Computed values

Within ωB97M-V//ωB97X-D3(BJ), the gas-phase electron-impact dissociative ionization PtBr2(CO)2 + e⁻ → Br⁺ + PtBr(CO)2 + 2e⁻ (remark: not checked against measurements) is found to have a thermodynamic threshold energy at 0 K of 14.46 eV. cubic NaCl-structured Al0.83Sc0.17N with anion-site O (6.25% of anion sites) compensated by cation-site vacancies (2.08% of cation sites) (stress-free, one quasi-random Al39Sc8N45O3 cell) was studied in DFT (r2SCAN) (remark: the same calculation in r2SCAN+rVV10 missed its lab check), where its energy difference from the wurtzite phase, E − E_wurtzite equals 229.5 meV per formula unit. Within ωB97X-D3(BJ), gaseous VO2 (name: vanadium dioxide) is found to have a zero-point energy EZP of 0.149 eV. O vacancy in the vicinity of the a-In3GaZn2O8/a-HfO2 interface (3.4 Å into the amorphous HfO2 from interface 1, at a site bonded to 3 Hf) was studied in hybrid DFT (HSE06) (remark: one site in one model; one charge is only metastable; the defect moves or rebonds away from this site; not converged with the cell's size; a lower structure may be missing; this method missed its lab check; includes rebonding), where its total mass-weighted displacement, +2/0 equals 23.9 amu^½ Å.